DFT results

CsPaO$_3$(100) surface (Fd$\bar{3}$m, No. 227), alternative termination
functional: r²SCAN+rVV10
remark: may be polar
surface energy: 2.39 J/m2

ReIr(001) surface (Pmma, No. 51)
functional: r²SCAN
surface energy: 3.15 J/m2

LiScBi (P4/nmm), (001) surface
functional: r²SCAN+rVV10
surface energy: 0.34 J/m2

Cs$_3$Ta$_6$Sn$_2$Sb$_8$(0001) surface (R$\bar{3}$m, No. 166)
functional: r²SCAN+rVV10
surface energy: 0.17 J/m2

Yb$_2$RuH$_6$(111) surface (Fm$\bar{3}$m, No. 225)
functional: r²SCAN+rVV10
surface energy: 0.88 J/m2

Pa3In (I4/mmm), (001) surface
functional: r²SCAN+rVV10
surface energy: 1.82 J/m2

CsTlF$_2$(100) surface (P2$_1$/m, No. 11)
functional: r²SCAN+rVV10
surface energy: 0.20 J/m2

Y$_2$CuO$_2$I$_3$(10$\bar{3}$) surface (P2$_1$/m, No. 11)
functional: r²SCAN+rVV10
remark: may be polar
surface energy: 0.50 J/m2

Ba4La2Bi3 (Fmmm), (001) surface
functional: PBE
surface energy: 0.26 J/m2

AcGaSi(10$\bar{1}$1) surface (P$\bar{6}$m2, No. 187)
functional: r²SCAN
surface energy: 0.81 J/m2

PdCu$_5$(0001) surface (P$\bar{6}$m2, No. 187)
functional: PBE
surface energy: 1.26 J/m2

Rb2Cd2O3 (P21/c), (10-1) surface
functional: r²SCAN+rVV10
surface energy: 0.60 J/m2